Calculated properties

[r2SCAN] tetragonal AuTa8 [I4/mmm]: shear modulus = 77 GPa, tensile modulus = 205 GPa
[r2SCAN+rVV10] rhombohedral ErInTe2 [R-3m], (0001) facet: surface formation energy = 0.26 J/m^2
[r2SCAN] tetragonal CN2Ti6 [P42/mnm], scandium dissolved at low concentration: E_sol(Sc_Ti) = 0.52 eV, Ti-site substitutional solution enthalpy of Sc at solute saturation = 0.59 eV, volume change per Sc atom substituting for Ti = 4.7 Å³
[r2SCAN] A15 AlMo3, (310) facet: vacuum work function = 4.36 eV